DFT results

According to r2SCAN+rVV10, Ag$_{2}$MgGeS$_{4}$ [I$\bar{4}$] has a crystallographic density D$_{x}$ of 4.15 g/cc, an energy above the lowest-energy combination of other phases of 18 meV atom⁻¹ and a cohesive energy per atom of 3.70 eV/atom. At the r2SCAN+rVV10 level, InRh$_{3}$Te$_{2}$S$_{3}$ [P2$_{1}$2$_{1}$2$_{1}$] shows a crystallographic density D$_{x}$ of 7.70 g/cc, an energy above the lowest-energy combination of other phases of 53 meV atom⁻¹ and a cohesive energy per atom of 4.37 eV/atom. According to r2SCAN+U, NaLi$_{4}$CuCo$_{3}$Si$_{3}$O$_{12}$ [Pc] has a crystallographic density D$_{x}$ of 3.68 g/cc and an energy above the lowest-energy combination of other phases of 35 meV atom⁻¹. At the r2SCAN+rVV10 level, beta-SeO2 [Pmc21] shows a crystallographic density D$_{x}$ of 4.41 g/cc, an energy above the lowest-energy combination of other phases of -194 meV atom⁻¹ and a cohesive energy per atom of 3.55 eV/atom. In the lab, SeO2 (downeyite, P42/mbc) shows a density of 4.161 g/cm³ (X-ray). According to r2SCAN, ZnGa$_{2}$SnP$_{4}$ (zinc gallium tin phosphide) [I$\bar{4}$] has a crystallographic density D$_{x}$ of 4.34 g/cc, an energy above the lowest-energy combination of other phases of 4 meV atom⁻¹ and a cohesive energy per atom of 3.39 eV/atom. According to r2SCAN+rVV10, ZrCu2As2 [Pnma] has a crystallographic density D$_{x}$ of 7.39 g/cc, an energy above the lowest-energy combination of other phases of 122 meV atom⁻¹, a cohesive energy per atom of 4.54 eV/atom and a density of states at the Fermi energy of 0.09 per eV per atom. At the r2SCAN level, Zr$_{5}$PtSb$_{3}$ (zirconium platinum antimonide) [P6$_{3}$/mcm] shows a crystallographic density D$_{x}$ of 8.80 g/cc, an energy above the lowest-energy combination of other phases of -4 meV atom⁻¹, a cohesive energy per atom of 5.56 eV/atom and a density of states at the Fermi energy of 0.55 per eV per atom. According to r2SCAN, Ir5Si3 [P63/mmc] has a crystallographic density D$_{x}$ of 15.23 g/cc, an energy above the lowest-energy combination of other phases of 92 meV atom⁻¹, a cohesive energy per atom of 6.75 eV/atom and a density of states at the Fermi energy of 0.42 per eV per atom. According to r2SCAN, tantalum heminitride [P$\bar{3}$1m] has a crystallographic density D$_{x}$ of 15.67 g/cc, an energy above the lowest-energy combination of other phases of -108 meV atom⁻¹, a cohesive energy per atom of 7.94 eV/atom and a density of states at the Fermi energy of 0.29 per eV per atom. Measurements on Ta2N (P63/mmc) find a cohesive energy of 7.98 eV per atom (atomization enthalpy at 298 K, thermochemical cycle). Measurements on Ta2N (phase not stated) find a density of 15.46 g/cm³ (300 K). At the r2SCAN level, intermetallic Y$_{3}$Pd$_{5}$ [Cmcm] shows a crystallographic density D$_{x}$ of 8.44 g/cc, an energy above the lowest-energy combination of other phases of -12 meV atom⁻¹, a cohesive energy per atom of 5.04 eV/atom and a density of states at the Fermi energy of 0.35 per eV per atom. According to r2SCAN+U+rVV10, monoclinic copper monoxide has a crystallographic density D$_{x}$ of 6.46 g/cc and an energy above the lowest-energy combination of other phases of -154 meV atom⁻¹. Experimentally, it has a density of 6.45 g/cm³ (monoclinic, 293 K). At the r2SCAN+rVV10 level, Tl$_{3}$AgI$_{4}$ (thallium silver iodide) [Pmmn] shows a crystallographic density D$_{x}$ of 6.96 g/cc, an energy above the lowest-energy combination of other phases of 26 meV atom⁻¹ and a cohesive energy per atom of 2.60 eV/atom. According to r2SCAN+rVV10, KLaCo$_{3}$Ge$_{3}$ (potassium lanthanum cobalt germanide) [P4/nmm] has a crystallographic density D$_{x}$ of 6.25 g/cc, an energy above the lowest-energy combination of other phases of 74 meV atom⁻¹, a cohesive energy per atom of 4.38 eV/atom and a density of states at the Fermi energy of 0.48 per eV per atom. According to r2SCAN+rVV10, YScRh$_{2}$Te$_{2}$ (yttrium scandium rhodium telluride) [Pmn2$_{1}$] has a crystallographic density D$_{x}$ of 8.15 g/cc, an energy above the lowest-energy combination of other phases of 194 meV atom⁻¹, a cohesive energy per atom of 5.23 eV/atom and a density of states at the Fermi energy of 0.19 per eV per atom. At the r2SCAN level, K3Pt10Si5 [R32] shows a crystallographic density D$_{x}$ of 11.38 g/cc, a cohesive energy per atom of 5.28 eV/atom and a density of states at the Fermi energy of 0.26 per eV per atom. According to r2SCAN, Ca2Al6O11 [P42/mnm] has a crystallographic density D$_{x}$ of 3.92 g/cc, an energy above the lowest-energy combination of other phases of 27 meV atom⁻¹ and a cohesive energy per atom of 6.29 eV/atom. According to r2SCAN+rVV10, magnesium selenide [P6$_{3}$/mmc] has a crystallographic density D$_{x}$ of 3.52 g/cc, an energy above the lowest-energy combination of other phases of 59 meV atom⁻¹ and a cohesive energy per atom of 3.67 eV/atom. When MgSe (halite type, Fm-3m) is measured, the density is 4.27 g/cm³. When MgSe (phase not stated) is measured, the cohesive energy is 662 kJ/mol (heats of formation). According to r2SCAN+rVV10, MoZn$_{4}$In$_{7}$Sn$_{4}$Sb$_{15}$Br [P1] has a crystallographic density D$_{x}$ of 5.74 g/cc, an energy above the lowest-energy combination of other phases of 101 meV atom⁻¹ and a cohesive energy per atom of 2.84 eV/atom. According to r2SCAN+rVV10, Ba$_{2}$SnTe$_{4}$ (barium tin telluride) [P2$_{1}$] has a crystallographic density D$_{x}$ of 5.37 g/cc, an energy above the lowest-energy combination of other phases of 31 meV atom⁻¹ and a cohesive energy per atom of 3.85 eV/atom. At the r2SCAN level, Gd10Lu3Sc3O24 [R-3] shows a crystallographic density D$_{x}$ of 7.41 g/cc, an energy above the lowest-energy combination of other phases of 39 meV atom⁻¹ and a cohesive energy per atom of 7.08 eV/atom. At the r2SCAN level, RhPtSb$_{2}$ (rhodium platinum antimonide) [P$\bar{6}$m2] shows a crystallographic density D$_{x}$ of 11.26 g/cc, an energy above the lowest-energy combination of other phases of 11 meV atom⁻¹, a cohesive energy per atom of 4.52 eV/atom and a density of states at the Fermi energy of 0.42 per eV per atom. According to r2SCAN+U, CuRu$_{2}$O$_{6}$ (copper ruthenium oxide) [P$\bar{1}$] has a crystallographic density D$_{x}$ of 5.10 g/cc and an energy above the lowest-energy combination of other phases of 53 meV atom⁻¹. At the r2SCAN level, MoSi2 [Fddd] shows a crystallographic density D$_{x}$ of 6.33 g/cc, a cohesive energy per atom of 5.37 eV/atom and a density of states at the Fermi energy of 0.106 per eV per atom. In the lab, MoSi2 (C11, tetragonal, I4/mmm) shows a density of 6.24 g/cm³ (X-ray). According to r2SCAN, NiIrSb (nickel iridium antimonide) [P6$_{3}$/mmc] has a crystallographic density D$_{x}$ of 13.85 g/cc, an energy above the lowest-energy combination of other phases of 331 meV atom⁻¹, a cohesive energy per atom of 4.64 eV/atom and a density of states at the Fermi energy of 0.74 per eV per atom.